Calculated properties

Task: estimate the r2SCAN ΔSCF result for the vacancy–Mg complex (v_Ga–Mg_Zn) in IGZO (P2/m) (Ga and Zn ordered in rows, charge -3, atom: O with 1 Ga at 1.79 Å, 1 Zn at 1.88 Å and 1 Mg at 1.99 Å, 2.0 Å from the defect) (remark: such values missed their lab check).
Answer: O 1s BE shift referenced to the same crystallographic site in the pristine host -2.14 eV, O 1s BE shift referenced to the mean over O sites in the pristine host -1.88 eV, initial-state contribution to the O 1s core-level shift relative to the same site in the perfect crystal -2.37 eV and final-state relaxation contribution to the O 1s BE shift from the perfect-lattice value at the same site 0.23 eV

Task: estimate the PBEsol ΔSCF on r2SCAN geometries result for Hf on Si's site in alpha-quartz SiO2 (P3221) (charge 0, atom: O with 1 Si at 1.61 Å and 1 Hf at 1.92 Å, 1.9 Å from the defect) (remark: such values missed their lab check; r2SCAN's shift here is over 25% off that measured for like bonds).
Answer: O 1s core-level binding energy shift from the defect-free crystal -0.91 eV